Simulation summary

* cubic Mo4GaSe8: DFT-LDA magnetic moment per atom 0.00 μB/atom
* Ca3In in Fm-3m, +0.75% isotropic strain within the (111) plane: CHGNet 0.3.0 (machine-learned potential) min. optical phonon freq. at Γ (imag. as negative) 66.83 cm-1
* ScInO3 in R32, -3% isotropic strain within the (0001) plane: RPBE elastic strain energy 22.71 meV/atom, average in-plane normal stress (+ tensile, − compressive) -9.480 GPa
* CaF2 in Fm-3m, +0.5% uniaxial strain along [001]: MACE-MPA-0 (machine-learned potential) min. optical phonon freq. at Γ (imag. as negative) 207.9 cm-1
* BaPbTi2O6 in Pmm2, +1.6% biaxial strain in the (010) plane: DFT (PBEsol) (remark: doubtful) hole effective mass (harmonic mean over directions) 1.117 m0
* Hf2SnSiO8 in Cmm2, +1.5% isotropic strain within the (010) plane: DFT (PBE) volume 11.7 A^3/atom
* HfSi3O8 in C2/m: PBE0 calculated bandgap energy 6.07 eV
* A15 Nb3Si, at the lattice parameters of Nb3Ge: DFT (PBE) ⟨dNN⟩ 2.656 Å, mean distance between the silicon site and the 12 closest atoms 2.885 Å
* SrCaSi in Pnma, +1% isotropic strain within the (001) plane: r2SCAN meta-GGA electron effective mass 0.28 m0
* 4H-SrMnO3 in P63/mmc, -1.5% isotropic strain within the (0001) plane: DFT (PBE) (remark: not the ground state) magnetic moment per atom 0.60 μB/atom
* HfTi3O8 in C222, at 4 GPa: GFN1-xTB (tight binding) (remark: doubtful) hole effective mass (harmonic mean over directions) 3.315 m0
* ZrSiCSn in R3m: rev-vdW-DF2 N(E) within ~0.2 eV of EF 0.544 states/eV per atom, ⟨vF⟩ 3.719 10⁵ m/s